Computed values

Within r²SCAN0, NbTaNa$_{2}$O$_{6}$ (P4/m, No. 83) (remark: doubtful: it includes the strain energy of another functional's geometry) is found to have a ΔH$_{mix}$ relative to NaTaO$_{3}$ (P4/mbm) and NaNbO$_{3}$ (P4/mbm) of 0.212 meV/atom.